First-principles data

compound & space group & theory & bulk modulus B$_0$ [GPa] \\
\hline
TiRh$_2$ & Pnma, orthorhombic & r2SCAN meta-GGA & 231 \\
MnTi$_2$S$_6$ & C2/m, monoclinic & r2SCAN+rVV10 & 38 \\
Ce$_3$Pt$_3$Sb$_4$ & I$\bar{4}$3d, cubic & r2SCAN meta-GGA & 103 \\
Gd$_2$W$_2$O$_9$ & P2$_1$/c, monoclinic & r2SCAN meta-GGA & 132 \\
UTiNb2O10 & Fddd & r2SCAN meta-GGA & 112 \\
Ba$_3$Fe$_2$O$_6$ & P2$_1$/c, monoclinic & r2SCAN+U & 46 \\
AuBe5-type HfNi$_5$ & - & r2SCAN meta-GGA & 205 \\
AuV$_2$S$_4$ & Imm2, orthorhombic & r2SCAN meta-GGA & 59 \\
Cu2HgGeSeS3 & Cm & r2SCAN+rVV10 & 77 \\
Cu3Ga3SiSe8 & P-4 & r2SCAN meta-GGA & 58 \\
WMo2 & Fmmm & r2SCAN meta-GGA & 288 \\
cubic BaZrO$_3$ & - & r2SCAN meta-GGA & 163 \\